DFT results

With LAK with a full core hole on r2SCAN geometries, we obtain for an O atom (neighbours Ga at 1.83 Å (which has 4 O), Zn at 1.91 Å (4 O), Zn at 1.91 Å (4 O)) in gallium zinc oxide (amorphous, 1 Ga per 2 Zn) (quenched structure 7 without defects, reorganized into a lower-energy form, spectrum broadened by 1 eV, energy scale aligned using the measured ZnO peak) (remark: not checked against measurements; a learned potential made the glass) a X-ray absorption cross-section σ at O K-edge peak 1 of 2 of 0.96 Mb and an absolute height of the 2nd of 2 peaks in the oxygen K-edge absorption spectrum of 0.40 Mb.

With r2SCAN with a full core hole, we obtain for an O atom (of a hydroxyl; neighbours Ga at 1.85 Å (which has 4 O), Zn at 2.12 Å (4 O); H at 0.982 Å; 0.98 Å from the defect) at interstitial H (charge +1; as a hydroxyl; nearest metals Ga at 2.3 Å, Zn at 2.4 Å, Zn at 2.8 Å, Ga at 3.0 Å and Ga at 3.3 Å) in gallium zinc oxide (amorphous, 5 Ga per 1 Zn) (spectrum broadened by 1 eV, photon energies calibrated using the experimental ZnO peak) (remark: not checked against measurements; a learned potential made the glass) a X-ray absorption cross-section σ at O K-edge peak 1 of 2 of 1.32 Mb and an absolute height of the 2nd of 2 peaks in the oxygen K-edge absorption spectrum of 0.86 Mb.

Calculations on an O atom (neighbours Ga at 1.88 Å (which has 4 O), Zn at 1.98 Å (4 O), In at 2.11 Å (5 O)) in amorphous InGaZnO4 (cooled at 270 K/ps) (defect-free, quenched sample 7, 1 eV broadening, energy scale calibrated to ZnO's measured peak) with r2SCAN with half a core hole (remark: not checked against measurements; a learned potential made the glass) yield a X-ray absorption cross-section σ at O K-edge peak 1 of 3 of 0.77 Mb, an absolute height of the 2nd of 3 peaks in the oxygen K-edge absorption spectrum of 0.95 Mb and an oxygen K-edge X-ray absorption cross section at peak 3 of 3 of 1.09 Mb.

Calculations on an O atom (of a hydroxyl; neighbours In at 2.23 Å (which has 6 O), In at 2.30 Å (6 O), In at 2.48 Å (6 O); H at 0.974 Å; 0.97 Å from the defect) at interstitial H (charge +1; as a hydroxyl; nearest metals In at 2.6 Å, Zn at 2.7 Å, In at 2.8 Å, In at 2.8 Å and Ga at 2.9 Å) in amorphous 5:1:6 indium-gallium-zinc oxide (spectrum broadened by 1 eV, photon energies calibrated using the experimental ZnO peak) with LAK with a full core hole on r2SCAN geometries (remark: not checked against measurements; a learned potential made the glass) yield a X-ray absorption cross-section σ at O K-edge peak 1 of 2 of 1.42 Mb and an absolute height of the 2nd of 2 peaks in the oxygen K-edge absorption spectrum of 1.02 Mb.

Calculations on an O atom (neighbours Zn at 1.92 Å (which has 4 O), Zn at 1.97 Å (4 O), Ga at 1.99 Å (5 O), Zn at 2.08 Å (4 O)) in amorphous Ga-Zn oxide (Ga:Zn = 1:5) (defect-free, quenched sample 1, 1 eV broadening, energy scale calibrated to ZnO's measured peak) with LAK with a full core hole on r2SCAN geometries (remark: not checked against measurements; a learned potential made the glass) yield a X-ray absorption cross-section σ at O K-edge peak 1 of 3 of 0.98 Mb, an absolute height of the 2nd of 3 peaks in the oxygen K-edge absorption spectrum of 0.88 Mb and an oxygen K-edge X-ray absorption cross section at peak 3 of 3 of 0.70 Mb.

Calculations on an O atom (neighbours Ga at 2.00 Å (which has 5 O), In at 2.08 Å (6 O), Ga at 2.14 Å (6 O), In at 2.19 Å (6 O)) in indium gallium oxide (amorphous, 2 In per 1 Ga) (no defects, quench #2, broadening = 1 eV, energy calibrated to expt. ZnO peak) with r2SCAN with half a core hole (remark: not checked against measurements; a learned potential made the glass) yield a X-ray absorption cross-section σ at O K-edge peak 1 of 2 of 1.16 Mb and an absolute height of the 2nd of 2 peaks in the oxygen K-edge absorption spectrum of 0.81 Mb.

Calculations on the mean spectrum of 8 random O atoms in gallium zinc oxide (amorphous, 2 Ga per 1 Zn) (no defects, quench #7, broadening = 1 eV, energy calibrated to expt. ZnO peak) with LAK with a full core hole on r2SCAN geometries (remark: not checked against measurements; a learned potential made the glass) yield an absorption cross-section at the only O K-edge peak of 1.06 Mb.

Calculations on the mean spectrum of 8 random O atoms in amorphous 5:1:3 indium-gallium-zinc oxide (no defects, quench #6, broadening = 1 eV, energy calibrated to expt. ZnO peak) with r2SCAN with a full core hole (remark: not checked against measurements; a learned potential made the glass) yield a X-ray absorption cross-section σ at O K-edge peak 1 of 2 of 0.89 Mb and an absolute height of the 2nd of 2 peaks in the oxygen K-edge absorption spectrum of 0.78 Mb.

With r2SCAN with half a core hole, we obtain for an O atom (neighbours Ga at 1.83 Å (which has 4 O), Ga at 1.90 Å (4 O), Ga at 1.93 Å (5 O)) in amorphous Ga-Zn oxide (Ga:Zn = 1:1) (defect-free, quenched sample 7, 1 eV broadening, energy scale calibrated to ZnO's measured peak) (remark: not checked against measurements; a learned potential made the glass) a X-ray absorption cross-section σ at O K-edge peak 1 of 2 of 1.45 Mb and an absolute height of the 2nd of 2 peaks in the oxygen K-edge absorption spectrum of 0.68 Mb.

Calculations on an O atom (neighbours Ga at 1.82 Å (which has 4 O), Ga at 1.83 Å (4 O), In at 2.11 Å (6 O)) in amorphous 3:2:1 indium-gallium-zinc oxide (no defects, quench #4, broadening = 1 eV, energy calibrated to expt. ZnO peak) with LAK with a full core hole on r2SCAN geometries (remark: not checked against measurements; a learned potential made the glass) yield a X-ray absorption cross-section σ at O K-edge peak 1 of 3 of 0.63 Mb, an absolute height of the 2nd of 3 peaks in the oxygen K-edge absorption spectrum of 1.30 Mb and an oxygen K-edge X-ray absorption cross section at peak 3 of 3 of 0.36 Mb.

Calculations on an O atom (neighbours Zn at 2.08 Å (which has 5 O), In at 2.15 Å (6 O), In at 2.20 Å (5 O), In at 2.40 Å (5 O), In at 2.42 Å (6 O)) in indium zinc oxide (amorphous, 2 In per 1 Zn) (no defects, quench #5, broadening = 1 eV, energy calibrated to expt. ZnO peak) with r2SCAN with half a core hole (remark: not checked against measurements; a learned potential made the glass) yield a X-ray absorption cross-section σ at O K-edge peak 1 of 2 of 0.97 Mb and an absolute height of the 2nd of 2 peaks in the oxygen K-edge absorption spectrum of 1.01 Mb.

With r2SCAN with half a core hole, we obtain for an O atom (neighbours Zn at 2.05 Å (which has 4 O), In at 2.07 Å (5 O), In at 2.22 Å (6 O), In at 2.40 Å (6 O)) in amorphous 10:1:1 indium-gallium-zinc oxide (no defects, quench #6, broadening = 1 eV, energy calibrated to expt. ZnO peak) (remark: not checked against measurements; a learned potential made the glass) a X-ray absorption cross-section σ at O K-edge peak 1 of 3 of 1.11 Mb, an absolute height of the 2nd of 3 peaks in the oxygen K-edge absorption spectrum of 0.79 Mb and an oxygen K-edge X-ray absorption cross section at peak 3 of 3 of 0.51 Mb.

Calculations on an O atom (neighbours Ga at 1.81 Å (which has 4 O), Ga at 1.86 Å (4 O), In at 2.12 Å (6 O); 2.06 Å from the defect) at an O vacancy (charge +2; the missing O was bonded to 1 In and 2 Ga; nearest metals Ga at 2.3 Å, Ga at 2.4 Å, In at 2.6 Å, Zn at 2.8 Å and Ga at 3.1 Å) in amorphous 2:3:1 indium-gallium-zinc oxide (spectrum broadened by 1 eV, photon energies calibrated using the experimental ZnO peak) with r2SCAN with half a core hole (remark: not checked against measurements; a learned potential made the glass; includes a lasting rearrangement of the glass) yield a X-ray absorption cross-section σ at O K-edge peak 1 of 3 of 1.31 Mb, an absolute height of the 2nd of 3 peaks in the oxygen K-edge absorption spectrum of 0.77 Mb and an oxygen K-edge X-ray absorption cross section at peak 3 of 3 of 0.50 Mb.

With r2SCAN with half a core hole, we obtain for an O atom (neighbours Ga at 1.90 Å (which has 4 O), Ga at 1.91 Å (5 O), In at 2.18 Å (5 O)) in amorphous In-Ga-Zn oxide (In:Ga:Zn = 1:4:1) (defect-free, quenched sample 5, 1 eV broadening, energy scale calibrated to ZnO's measured peak) (remark: not checked against measurements; a learned potential made the glass) a X-ray absorption cross-section σ at O K-edge peak 1 of 2 of 1.20 Mb and an absolute height of the 2nd of 2 peaks in the oxygen K-edge absorption spectrum of 0.73 Mb.

Calculations on an O atom (neighbours Zn at 1.89 Å (which has 4 O), Zn at 1.91 Å (4 O), Zn at 1.93 Å (4 O)) in indium zinc oxide (amorphous, 1 In per 5 Zn) (no defects, quench #1, broadening = 1 eV, energy calibrated to expt. ZnO peak) with r2SCAN with a full core hole (remark: not checked against measurements; a learned potential made the glass) yield a X-ray absorption cross-section σ at O K-edge peak 1 of 2 of 0.98 Mb and an absolute height of the 2nd of 2 peaks in the oxygen K-edge absorption spectrum of 0.58 Mb.

Calculations on an O atom (neighbours In at 2.03 Å (which has 5 O), In at 2.06 Å (5 O), In at 2.12 Å (5 O)) in indium zinc oxide (amorphous, 5 In per 1 Zn) (no defects, quench #5, broadening = 1 eV, energy calibrated to expt. ZnO peak) with r2SCAN with half a core hole (remark: not checked against measurements; a learned potential made the glass) yield a X-ray absorption cross-section σ at O K-edge peak 1 of 3 of 1.20 Mb, an absolute height of the 2nd of 3 peaks in the oxygen K-edge absorption spectrum of 0.93 Mb and an oxygen K-edge X-ray absorption cross section at peak 3 of 3 of 0.49 Mb.

Calculations on an O atom (of a hydroxyl; neighbours Zn at 1.99 Å (which has 4 O), In at 2.27 Å (6 O), In at 2.36 Å (6 O); H at 0.967 Å; 0.97 Å from the defect) at interstitial H (charge +1; as a hydroxyl; nearest metals Zn at 2.4 Å, In at 2.6 Å, In at 2.7 Å, Zn at 2.9 Å and Zn at 3.0 Å) in amorphous In-Ga-Zn oxide (In:Ga:Zn = 1:1:2) (1 eV broadening, energy scale calibrated to ZnO's measured peak) with r2SCAN with a full core hole (remark: not checked against measurements; a learned potential made the glass) yield a X-ray absorption cross-section σ at O K-edge peak 1 of 3 of 1.34 Mb, an absolute height of the 2nd of 3 peaks in the oxygen K-edge absorption spectrum of 0.81 Mb and an oxygen K-edge X-ray absorption cross section at peak 3 of 3 of 0.74 Mb.

With r2SCAN with a full core hole, we obtain for an O atom (of a hydroxyl; neighbours In at 2.12 Å (which has 5 O), In at 2.14 Å (5 O); H at 0.981 Å; 0.98 Å from the defect) at interstitial H (charge +1; as a hydroxyl; nearest metals In at 2.6 Å, In at 2.7 Å, In at 2.7 Å, Zn at 2.9 Å and Ga at 3.0 Å) in amorphous 3:1:2 indium-gallium-zinc oxide (spectrum broadened by 1 eV, photon energies calibrated using the experimental ZnO peak) (remark: not checked against measurements; a learned potential made the glass; the structure isn't a minimum in HSE06) a X-ray absorption cross-section σ at O K-edge peak 1 of 2 of 0.83 Mb and an absolute height of the 2nd of 2 peaks in the oxygen K-edge absorption spectrum of 1.41 Mb.

With r2SCAN with a full core hole, we obtain for an O atom (neighbours Zn at 1.93 Å (which has 5 O), Zn at 1.97 Å (4 O), Zn at 1.98 Å (4 O), Zn at 1.98 Å (4 O)) in indium zinc oxide (amorphous, 1 In per 2 Zn) (no defects, quench #3, broadening = 1 eV, energy calibrated to expt. ZnO peak) (remark: not checked against measurements; a learned potential made the glass) a X-ray absorption cross-section σ at O K-edge peak 1 of 5 of 0.98 Mb, an absolute height of the 2nd of 5 peaks in the oxygen K-edge absorption spectrum of 0.96 Mb, an oxygen K-edge X-ray absorption cross section at peak 3 of 5 of 0.62 Mb, a σ_peak (O K-edge, peak 4 of 5) of 0.63 Mb and a σ_peak (O K-edge, peak 5 of 5) of 0.47 Mb.